Relaxed structures from a DFT study of the reaction F* + H* → HF(g) (recombinative desorption) at facing atoms of two dimer rows (Ge-F and Ge-H) on otherwise H-covered Si(001)-2×1

They can include metastable forms, forms that only their symmetry keeps from distorting, and reference structures, such as a clean host or a free molecule. Many lattices were held, and may come from another functional. Learned potentials proposed many of the starting structures, and made any amorphous part.

A slab (1 F, 2 Ge, 47 H and 110 Si atoms), relaxed in r2SCAN+rVV10 with the first 64 atoms held:
160
Lattice="15.3748 0 0 0 15.3748 0 0 0 25" pbc="T T F"
H 1.922 0.789 6
H 5.766 0.789 6
H 9.609 0.789 6
H 13.453 0.789 6
H 1.922 3.055 6
H 5.766 3.055 6
H 9.609 3.055 6
H 13.453 3.055 6
H 1.922 4.633 6
H 5.766 4.633 6
H 9.609 4.633 6
H 13.453 4.633 6
H 1.922 6.899 6
H 5.766 6.899 6
H 9.609 6.899 6
H 13.453 6.899 6
H 1.922 8.476 6
H 5.766 8.476 6
H 9.609 8.476 6
H 13.453 8.476 6
H 1.922 10.742 6
H 5.766 10.742 6
H 9.609 10.742 6
H 13.453 10.742 6
H 1.922 12.32 6
H 5.766 12.32 6
H 9.609 12.32 6
H 13.453 12.32 6
H 1.922 14.586 6
H 5.766 14.586 6
H 9.609 14.586 6
H 13.453 14.586 6
Si 1.922 1.922 6.968
Si 5.766 1.922 6.968
Si 9.609 1.922 6.968
Si 13.453 1.922 6.968
Si 1.922 5.766 6.968
Si 5.766 5.766 6.968
Si 9.609 5.766 6.968
Si 13.453 5.766 6.968
Si 1.922 9.609 6.968
Si 5.766 9.609 6.968
Si 9.609 9.609 6.968
Si 13.453 9.609 6.968
Si 1.922 13.453 6.968
Si 5.766 13.453 6.968
Si 9.609 13.453 6.968
Si 13.453 13.453 6.968
Si 0 1.922 8.327
Si 3.844 1.922 8.327
Si 7.687 1.922 8.327
Si 11.531 1.922 8.327
Si 0 5.766 8.327
Si 3.844 5.766 8.327
Si 7.687 5.766 8.327
Si 11.531 5.766 8.327
Si 0 9.609 8.327
Si 3.844 9.609 8.327
Si 7.687 9.609 8.327
Si 11.531 9.609 8.327
Si 0 13.453 8.327
Si 3.844 13.453 8.327
Si 7.687 13.453 8.327
Si 11.531 13.453 8.327
Si 3.876 0 9.682
Si 7.655 0 9.683
Si 11.567 0 9.682
Si 15.343 0 9.682
Si 3.873 3.843 9.681
Si 7.654 3.844 9.683
Si 11.564 3.843 9.683
Si 15.344 3.843 9.682
Si 3.876 7.687 9.684
Si 7.653 7.687 9.683
Si 11.564 7.687 9.684
Si 15.345 7.687 9.683
Si 3.873 11.532 9.681
Si 7.654 11.531 9.683
Si 11.564 11.531 9.683
Si 15.344 11.532 9.682
Si 1.922 0 10.954
Si 9.611 0 10.952
Si 1.921 3.844 10.957
Si 9.609 3.843 10.957
Si 1.924 7.688 10.959
Si 9.607 7.687 10.955
Si 1.921 11.531 10.958
Si 9.61 11.532 10.956
Si 5.765 0 11.122
Si 13.455 0 11.123
Si 5.762 3.838 11.116
Si 13.455 3.84 11.12
Si 5.766 7.687 11.125
Si 13.455 7.687 11.122
Si 5.762 11.536 11.116
Si 13.456 11.535 11.12
Si 1.922 1.921 12.269
Si 9.613 1.92 12.269
Si 1.924 5.765 12.274
Si 9.613 5.767 12.274
Si 1.924 9.609 12.274
Si 9.614 9.607 12.273
Si 1.922 13.454 12.269
Si 9.613 13.455 12.269
Si 5.764 1.92 12.524
Si 13.457 1.921 12.524
Si 5.757 5.756 12.517
Si 13.46 5.761 12.518
Si 5.757 9.618 12.516
Si 13.46 9.614 12.518
Si 5.764 13.454 12.524
Si 13.457 13.454 12.524
Si 7.783 9.659 13.75
Si 0.112 1.921 13.763
Si 3.733 1.917 13.763
Si 7.798 1.914 13.759
Si 11.426 1.921 13.761
Si 3.736 5.744 13.763
Si 7.782 5.715 13.752
Si 0.11 5.764 13.765
Si 11.435 5.76 13.762
Si 0.11 9.61 13.766
Si 3.736 9.631 13.763
Si 11.435 9.615 13.761
Si 0.112 13.453 13.763
Si 3.733 13.458 13.763
Si 7.798 13.46 13.758
Si 11.426 13.454 13.761
Ge 8.434 7.687 14.943
Si 0.718 0 14.98
Si 3.124 0 14.981
Si 8.409 -0.001 14.98
Si 10.817 0 14.979
Si 0.719 3.841 14.982
Si 3.127 3.832 14.985
Si 8.413 3.821 14.989
Si 10.82 3.841 14.982
Si 0.688 7.687 14.991
Ge 3.134 7.687 15.025
Si 10.887 7.688 14.989
Si 0.719 11.533 14.982
Si 3.127 11.543 14.985
Si 10.819 11.534 14.982
Si 8.412 11.552 14.988
H 0.184 0 16.374
H 3.659 0.001 16.375
H 7.873 -0.001 16.373
H 11.35 0 16.373
H 0.185 3.838 16.375
H 3.659 3.835 16.379
H 7.874 3.83 16.379
H 11.353 3.844 16.376
H 0.149 7.685 16.383
H 11.37 7.69 16.399
H 0.186 11.536 16.376
H 3.659 11.541 16.379
H 7.872 11.541 16.377
H 11.351 11.531 16.376
H 3.687 7.687 16.458
F 7.802 7.689 16.595

A slab (1 F, 2 Ge, 47 H and 110 Si atoms), relaxed in r2SCAN+rVV10 with the first 64 atoms held:
160
Lattice="15.3748 0 0 0 15.3748 0 0 0 25" pbc="T T F"
H 1.922 0.789 6
H 5.766 0.789 6
H 9.609 0.789 6
H 13.453 0.789 6
H 1.922 3.055 6
H 5.766 3.055 6
H 9.609 3.055 6
H 13.453 3.055 6
H 1.922 4.633 6
H 5.766 4.633 6
H 9.609 4.633 6
H 13.453 4.633 6
H 1.922 6.899 6
H 5.766 6.899 6
H 9.609 6.899 6
H 13.453 6.899 6
H 1.922 8.476 6
H 5.766 8.476 6
H 9.609 8.476 6
H 13.453 8.476 6
H 1.922 10.742 6
H 5.766 10.742 6
H 9.609 10.742 6
H 13.453 10.742 6
H 1.922 12.32 6
H 5.766 12.32 6
H 9.609 12.32 6
H 13.453 12.32 6
H 1.922 14.586 6
H 5.766 14.586 6
H 9.609 14.586 6
H 13.453 14.586 6
Si 1.922 1.922 6.968
Si 5.766 1.922 6.968
Si 9.609 1.922 6.968
Si 13.453 1.922 6.968
Si 1.922 5.766 6.968
Si 5.766 5.766 6.968
Si 9.609 5.766 6.968
Si 13.453 5.766 6.968
Si 1.922 9.609 6.968
Si 5.766 9.609 6.968
Si 9.609 9.609 6.968
Si 13.453 9.609 6.968
Si 1.922 13.453 6.968
Si 5.766 13.453 6.968
Si 9.609 13.453 6.968
Si 13.453 13.453 6.968
Si 0 1.922 8.327
Si 3.844 1.922 8.327
Si 7.687 1.922 8.327
Si 11.531 1.922 8.327
Si 0 5.766 8.327
Si 3.844 5.766 8.327
Si 7.687 5.766 8.327
Si 11.531 5.766 8.327
Si 0 9.609 8.327
Si 3.844 9.609 8.327
Si 7.687 9.609 8.327
Si 11.531 9.609 8.327
Si 0 13.453 8.327
Si 3.844 13.453 8.327
Si 7.687 13.453 8.327
Si 11.531 13.453 8.327
Si 3.875 0 9.68
Si 7.655 0 9.682
Si 11.569 0 9.682
Si 15.344 0 9.681
Si 3.865 3.841 9.676
Si 7.65 3.845 9.683
Si 11.571 3.848 9.69
Si 15.345 3.843 9.682
Si 3.871 7.687 9.68
Si 7.65 7.687 9.681
Si 11.575 7.687 9.685
Si 15.348 7.687 9.682
Si 3.865 11.534 9.676
Si 7.651 11.53 9.683
Si 11.571 11.526 9.69
Si 15.345 11.532 9.682
Si 9.612 0 10.949
Si 9.611 7.687 10.944
Si 1.923 0 10.954
Si 9.607 3.839 10.956
Si 1.919 3.851 10.961
Si 1.922 7.687 10.96
Si 1.919 11.524 10.961
Si 9.607 11.536 10.956
Si 5.766 0 11.118
Si 13.457 0 11.124
Si 5.754 3.833 11.108
Si 13.462 3.848 11.132
Si 5.763 7.687 11.117
Si 13.463 7.687 11.13
Si 5.754 11.541 11.108
Si 13.463 11.526 11.132
Si 1.925 1.923 12.264
Si 9.613 1.918 12.27
Si 1.937 5.771 12.276
Si 9.628 5.779 12.276
Si 1.937 9.603 12.276
Si 9.628 9.596 12.275
Si 1.925 13.452 12.264
Si 9.613 13.457 12.27
Si 5.755 1.919 12.518
Si 13.466 1.922 12.526
Si 5.691 5.752 12.498
Si 13.499 5.771 12.541
Si 5.691 9.622 12.497
Si 13.499 9.603 12.54
Si 5.755 13.455 12.519
Si 13.466 13.452 12.526
Si 7.726 5.665 13.704
Si 7.726 9.708 13.703
Si 0.121 1.928 13.765
Si 3.731 1.928 13.763
Si 7.791 1.908 13.751
Si 11.43 1.917 13.757
Si 0.153 5.797 13.797
Si 3.709 5.836 13.793
Si 11.453 5.751 13.767
Si 3.709 9.54 13.793
Si 0.153 9.577 13.797
Si 11.453 9.624 13.766
Si 0.121 13.447 13.765
Si 3.731 13.447 13.763
Si 7.792 13.466 13.751
Si 11.43 13.458 13.757
Ge 8.453 7.687 14.664
Si 0.723 0 14.976
Si 3.131 0 14.974
Si 8.408 -0.001 14.98
Si 10.815 0 14.98
Si 0.739 3.849 14.981
Si 8.415 3.814 14.98
Si 10.819 3.835 14.982
Si 3.149 3.867 14.961
Si 0.836 7.687 15.048
Si 10.901 7.688 14.985
Si 0.739 11.525 14.981
Si 3.149 11.508 14.961
Si 10.819 11.54 14.982
Si 8.415 11.559 14.98
Ge 3.326 7.688 15.331
H 5.414 7.683 16.272
H 0.19 -0.001 16.37
H 3.663 0 16.368
H 7.87 -0.001 16.372
H 11.349 0 16.373
H 0.206 3.829 16.375
H 3.679 3.845 16.357
H 11.339 3.839 16.38
H 7.859 3.854 16.363
H 0.155 7.687 16.379
F 6.371 7.685 16.408
H 11.27 7.689 16.427
H 0.205 11.544 16.375
H 3.679 11.529 16.357
H 7.859 11.519 16.363
H 11.34 11.536 16.38

A slab (2 Ge, 46 H and 110 Si atoms), relaxed in r2SCAN+rVV10 with the first 64 atoms held:
158
Lattice="15.3748 0 0 0 15.3748 0 0 0 25" pbc="T T F"
H 1.922 0.789 6
H 5.766 0.789 6
H 9.609 0.789 6
H 13.453 0.789 6
H 1.922 3.055 6
H 5.766 3.055 6
H 9.609 3.055 6
H 13.453 3.055 6
H 1.922 4.633 6
H 5.766 4.633 6
H 9.609 4.633 6
H 13.453 4.633 6
H 1.922 6.899 6
H 5.766 6.899 6
H 9.609 6.899 6
H 13.453 6.899 6
H 1.922 8.476 6
H 5.766 8.476 6
H 9.609 8.476 6
H 13.453 8.476 6
H 1.922 10.742 6
H 5.766 10.742 6
H 9.609 10.742 6
H 13.453 10.742 6
H 1.922 12.32 6
H 5.766 12.32 6
H 9.609 12.32 6
H 13.453 12.32 6
H 1.922 14.586 6
H 5.766 14.586 6
H 9.609 14.586 6
H 13.453 14.586 6
Si 1.922 1.922 6.968
Si 5.766 1.922 6.968
Si 9.609 1.922 6.968
Si 13.453 1.922 6.968
Si 1.922 5.766 6.968
Si 5.766 5.766 6.968
Si 9.609 5.766 6.968
Si 13.453 5.766 6.968
Si 1.922 9.609 6.968
Si 5.766 9.609 6.968
Si 9.609 9.609 6.968
Si 13.453 9.609 6.968
Si 1.922 13.453 6.968
Si 5.766 13.453 6.968
Si 9.609 13.453 6.968
Si 13.453 13.453 6.968
Si 0 1.922 8.327
Si 3.844 1.922 8.327
Si 7.687 1.922 8.327
Si 11.531 1.922 8.327
Si 0 5.766 8.327
Si 3.844 5.766 8.327
Si 7.687 5.766 8.327
Si 11.531 5.766 8.327
Si 0 9.609 8.327
Si 3.844 9.609 8.327
Si 7.687 9.609 8.327
Si 11.531 9.609 8.327
Si 0 13.453 8.327
Si 3.844 13.453 8.327
Si 7.687 13.453 8.327
Si 11.531 13.453 8.327
Si 3.878 0 9.682
Si 7.656 0 9.68
Si 11.559 0 9.679
Si 15.334 0 9.682
Si 3.886 3.847 9.685
Si 7.667 3.842 9.679
Si 11.556 3.842 9.678
Si 15.336 3.849 9.687
Si 3.886 7.687 9.682
Si 7.661 7.687 9.682
Si 11.551 7.687 9.683
Si 15.326 7.687 9.681
Si 3.887 11.528 9.685
Si 7.667 11.533 9.678
Si 11.557 11.533 9.678
Si 15.336 11.526 9.687
Si 1.918 0 10.945
Si 1.919 7.687 10.935
Si 9.608 0 10.954
Si 1.929 3.835 10.955
Si 9.611 3.854 10.963
Si 9.606 7.688 10.968
Si 1.929 11.54 10.955
Si 9.612 11.521 10.963
Si 5.766 0 11.119
Si 13.445 0 11.121
Si 5.78 3.839 11.117
Si 13.441 3.841 11.116
Si 5.772 7.687 11.123
Si 13.438 7.687 11.124
Si 5.78 11.536 11.117
Si 13.441 11.534 11.116
Si 1.916 1.915 12.27
Si 9.605 1.924 12.262
Si 1.889 5.784 12.269
Si 9.587 5.77 12.286
Si 1.889 9.591 12.27
Si 9.587 9.605 12.286
Si 1.917 13.46 12.27
Si 9.605 13.451 12.262
Si 5.779 1.92 12.52
Si 13.433 1.921 12.519
Si 5.85 5.76 12.514
Si 13.397 5.757 12.515
Si 5.85 9.614 12.515
Si 13.397 9.617 12.516
Si 5.779 13.455 12.52
Si 13.433 13.453 12.519
Si 3.739 1.907 13.749
Si 0.053 5.741 13.746
Si 3.802 5.672 13.705
Si 0.052 9.633 13.747
Si 3.802 9.703 13.706
Si 3.739 13.467 13.749
Si 0.093 1.915 13.751
Si 7.802 1.928 13.765
Si 11.408 1.928 13.765
Si 11.389 5.792 13.782
Si 7.83 5.851 13.826
Si 7.83 9.524 13.826
Si 11.389 9.581 13.783
Si 7.803 13.446 13.765
Si 11.408 13.446 13.765
Si 0.093 13.459 13.75
Ge 2.996 7.687 14.627
Si 0.569 7.687 14.948
Si 0.711 0 14.976
Si 3.118 0 14.98
Si 8.4 0 14.974
Si 10.807 -0.001 14.975
Si 0.699 3.836 14.972
Si 3.102 3.815 14.97
Si 8.386 3.865 14.966
Si 10.796 3.852 14.976
Si 10.735 7.687 15.023
Si 0.698 11.539 14.972
Si 8.386 11.51 14.966
Si 10.796 11.522 14.977
Si 3.101 11.561 14.97
Ge 8.242 7.687 15.409
H 11.457 7.686 16.334
H 0.177 -0.001 16.37
H 3.653 0 16.373
H 7.868 -0.001 16.368
H 11.341 0 16.369
H 0.18 3.846 16.371
H 7.868 3.825 16.367
H 11.334 3.834 16.369
H 3.652 3.863 16.355
H 0.227 7.686 16.397
H 0.18 11.528 16.371
H 3.651 11.513 16.355
H 7.868 11.549 16.367
H 11.334 11.54 16.369
